First-principles data

antiperovskite Ni₃CuN by DFT (r2SCAN) -> maximum local magnetic moment 0.31 μB, Js 0.23 T, unsigned degree of spin polarisation at EF 43 %, energy advantage of parallel spin alignment over the best alternative arrangement 9 meV per magnetic atom
Ba3 I2 S4 (space group C2/m, no. 12) by diffusion Monte Carlo on cohesion (with LDA's fixed nodes) -> DMC cohesive energy 4.07 eV/atom
Y3Pd (space group Pnma), (010) surface by DFT (r2SCAN) -> E_vac − EF 2.89 eV
ordered CdSiAs₀.₅P₁.₅(210) slab (space group C2, no. 5) by DFT (r2SCAN) -> surface energy γ 0.78 J m-2
Ba5 Bi2 O2 (space group P4/mmm, no. 123) by r²SCAN+rVV10 -> average volume per atom 33.9 Å³ per atom
Fe1 Ga5 Rh4 (space group P4/mmm, no. 123) by DFT (r2SCAN) -> modulus of rigidity (G) 76 GPa, Young's modulus 200 GPa
ScAl3N4 (space group Amm2) by DFT (r2SCAN) -> mass per unit volume 3.31 g/cm3, energy above the convex hull of competing phases 201 meV atom⁻¹, cohesive energy 5.82 eV/atom
RbSbF6 (space group R-3) by the RPA on the volume (on r²SCAN's orbitals) -> RPA atomic volume 15.89 Å³ per atom
thortveitite-type magnesium pyroarsenate (space group C2/m, no. 12) by DFT (r2SCAN) -> incompressibility 116 GPa
Hf3TiN4 (space group Pm-3m) by DFT (r2SCAN) -> net magnetization 0.00 Bohr magnetons per atom
Cu2 O8 Sr5 (space group I4/mmm, no. 139) by DFT (r2SCAN) -> enthalpy of formation -2.27 eV/atom
Hf1 Mo1 Sb4 (space group Cm, no. 8) by r²SCANh -> net magnetization 0.00 Bohr magnetons per atom